Calculated properties

Within r2SCAN, C bound to the Al vacancy in Ni3Al (Pm-3m) (remark: not checked against measurements; run without spin, though r2SCAN would give the crystal moments) is found to have a log10 of the vacancies per host atom needed to trap half of the C (100 °C) of -4.1, a log10 of the vacancies per host atom needed to trap half of the C (400 °C) of -2.9 and a log10 of the vacancies per host atom needed to trap half of the C (800 °C) of -2.4.
C bound to the Al vacancy in PtAl2 (Fm-3m) was studied in r2SCAN+rVV10 on rescaled r2SCAN geometries (remark: not checked against measurements; a lower, broken-up form of the interstitial isn't counted), where its log10 of the vacancies per host atom needed to trap half of the C (100 °C) equals -17.0, its log10 of the vacancies per host atom needed to trap half of the C (400 °C) equals -9.9 and its log10 of the vacancies per host atom needed to trap half of the C (800 °C) equals -6.6.
C bound to the N vacancy in Ti2N (P42/mnm) was studied in r2SCAN (remark: not checked against measurements; the lowest interstitial has a host atom off its site, which may take a high barrier to reach; in the undisturbed crystal it would dissolve less, bind to vacancies much more strongly and perhaps move faster), where its log10 of the vacancies per host atom needed to trap half of the C (100 °C) equals -26.7, its log10 of the vacancies per host atom needed to trap half of the C (400 °C) equals -14.5 and its log10 of the vacancies per host atom needed to trap half of the C (800 °C) equals -8.9.
C bound to the Al vacancy in RhAl (Pm-3m) was studied in r2SCAN+rVV10 on rescaled r2SCAN geometries (remark: not checked against measurements), where its log10 of the vacancies per host atom needed to trap half of the C (100 °C) equals -9.2, its log10 of the vacancies per host atom needed to trap half of the C (400 °C) equals -5.5 and its log10 of the vacancies per host atom needed to trap half of the C (800 °C) equals -3.8.
Within r2SCAN, C trapped at a vacancy of Al in AuAl2 (Fm-3m) (remark: not checked against measurements) is found to have a log10 of the vacancies per host atom needed to trap half of the C (100 °C) of -19.1, a log10 of the vacancies per host atom needed to trap half of the C (400 °C) of -11.0 and a log10 of the vacancies per host atom needed to trap half of the C (800 °C) of -7.3.